First-principles data

* SnGe2 [P3m1], (11-20) surface, 4.3 Å film, hydrogen-capped: PBE EA 3.46 eV
* wurtzite AlN(101̄0) surface, film 16.2 angstroms in thickness: r2SCAN EA 2.57 eV; vs measured: AlN (P63mc): electron affinity 1.9 eV
* HfSSe [No. 8], 2D slab, 2 monolayers: LDA EA 5.39 eV
* YSc₂AlN₄(112̄0) surface [No. 160], film 4.8 angstroms in thickness: PBE EA 2.39 eV
* SnOS [P213], (001) surface, 5.7 Å film: HSE06@PBE EA 5.32 eV
* skippenite (Bi₂Se₂Te) [No. 166], 2D slab, 3 monolayers: rev-vdW-DF2 EA 5.36 eV
* zincblende AlSb(110) surface, film 11.0 angstroms in thickness: PBE EA 4.25 eV; vs measured: electron affinity 3.65 eV (single crystal, (110) face, photoelectric threshold minus gap)
* Cu₂GaAlO₄(001) surface [No. 58], film 7.3 angstroms in thickness: PBE EA 3.75 eV
* CdPb3O4 [P4mm], sheet, 1 layer: rev-vdW-DF2 EA 2.83 eV
* Sc₃InN₄(010) surface [No. 12], film 6.4 angstroms in thickness: PBE EA 3.12 eV
* InSb, (110) film, about 9 Å thick: LDA EA 3.99 eV
* WZ GaAs(112̄0) surface, film 4.0 angstroms in thickness: vdW-DF-C09 EA 3.64 eV; vs measured: GaAs (F-43m): electron affinity 4.07 eV (p-type)
* LuScO₃(112̄0) surface [No. 156], film 5.1 angstroms in thickness: PBE EA 1.39 eV
* ScGaN₂(112̄0) surface [No. 156], film 10.2 angstroms in thickness: PBE EA 2.49 eV
* Al₄P₂AsSb(112̄0) surface [No. 160], film 6.0 angstroms in thickness: r2SCAN+rVV10 EA 5.01 eV
* PbSnSSe [R3m], (11-20) surface, 4.3 Å film: PBE EA 3.32 eV
* In4Te3S, sheet: PBE (remark: doubtful) EA 4.31 eV
* Zn₂NCl [No. 160], 2D slab, 1 monolayer: PBE+D3(BJ) (remark: doubtful) EA 3.54 eV
* YBiSSe2 [R3m], sheet, 1 layer: LDA (remark: doubtful) EA 4.29 eV
* RbBa₂PCl₂(112̄0) surface [No. 187], film 4.5 angstroms in thickness: PBEsol EA 1.89 eV
* Si2GeSn [P3m1], (11-20) surface, 4.1 Å film, hydrogen-capped: PW91 EA 2.95 eV
* Ga₂PAs(112̄0) surface [No. 156], film 3.9 angstroms in thickness: HSE06@PBE EA 3.50 eV
* MgZnSe2 [P63mc], (10-10) surface, 3.6 Å film: PBE0@PBE EA 2.86 eV
* ScAlO₃(001) surface [No. 12], film 17.3 angstroms in thickness: PBE EA 3.00 eV